{"compound": "Mo1 Sn1 Ti1", "space_group": "I4/mmm, tetragonal", "method": "r2SCAN", "mean Bader basin volume V_Bader of Ti [Å3]": 11.1, "mean Bader basin volume V_Bader of Mo [Å3]": 18.8, "mean Bader basin volume V_Bader of Sn [Å3]": 27.2}
{"compound": "C30H44P2PtS2", "space_group": "P-1, triclinic", "method": "r2SCAN+rVV10", "mean Bader basin volume V_Bader of Pt [Å3]": 22.4, "mean Bader basin volume V_Bader of C [Å3]": 11.1, "mean Bader basin volume V_Bader of P [Å3]": 9.5, "mean Bader basin volume V_Bader of H [Å3]": 6.6, "mean Bader basin volume V_Bader of S [Å3]": 28.0}
{"compound": "LaCo2As2", "space_group": "I4/mmm", "method": "r2SCAN", "mean Bader basin volume V_Bader of La [Å3]": 21.1, "mean Bader basin volume V_Bader of Co [Å3]": 12.7, "mean Bader basin volume V_Bader of As [Å3]": 19.9}
{"compound": "Ag1 B2 O6 Sr2", "space_group": "C2/m, monoclinic", "method": "r2SCAN", "mean Bader basin volume V_Bader of Ag [Å3]": 16.0, "mean Bader basin volume V_Bader of Sr [Å3]": 16.4, "mean Bader basin volume V_Bader of B [Å3]": 1.6, "mean Bader basin volume V_Bader of O [Å3]": 14.5}